First-principles data

formula; symmetry; case; functional; result
Mn5Si3-type Y5Si3; -; -; r²SCAN; "work of adhesion to MgO(001) by r2SCAN 0.38 J/m²; energy of the interface with MgO(001) by r2SCAN 1.90 J/m²; wetting ratio with MgO(001) by r2SCAN 0.16"
FeAlSi; I4mm; partner: MgO(001), face: (1 1 0); r²SCAN; work of adhesion to MgO(001) by r2SCAN 0.33 J/m²
Li2CuSn; F-43m, No. 216; -; r²SCAN; "work of adhesion to MgO(001) by r2SCAN 0.33 J/m²; energy of the interface with MgO(001) by r2SCAN 1.60 J/m²; wetting ratio with MgO(001) by r2SCAN 0.20"
LaRh6Sb4; P-6m2, No. 187; partner: MgO(001); r²SCAN; "work of adhesion to MgO(001) by r2SCAN 0.33 J/m²; wetting ratio with MgO(001) by r2SCAN 0.12"
Li2AuSn; F-43m, No. 216; -; r²SCAN; "work of adhesion to MgO(001) by r2SCAN 0.32 J/m²; energy of the interface with MgO(001) by r2SCAN 1.51 J/m²; wetting ratio with MgO(001) by r2SCAN 0.22"
In4Bi3Sb; P-43m; partner: MgO(001), face: (1 1 0); r²SCAN; "work of adhesion to MgO(001) by r2SCAN 0.09 J/m²; wetting ratio with MgO(001) by r2SCAN 0.12"
AuBe5-type ZrNi5; -; -; r²SCAN; "work of adhesion to MgO(001) by r2SCAN 0.89 J/m²; wetting ratio with MgO(001) by r2SCAN 0.18"
V4MoMn; P4/mmm, No. 123; partner: MgO(001), face: (1 1 0); r²SCAN; work of adhesion to MgO(001) by r2SCAN 0.96 J/m²